bare Cu(111) surface, Cl atom (bonded to 3 Cu of the surface) of the adsorbed product of the step MoOCl4 → MoOCl3* + Cl*, coverage 1.14 per nm²
functional: r2SCAN+rVV10
remark: may be in another magnetic state; the product may have lower forms
shortest bond length Cl-Cu (to the surface): 2.32 Å
longest bond length Cl-Cu (to the surface): 2.41 Å
height above the adsorbate-free surface's top heavy atom: 1.9 Å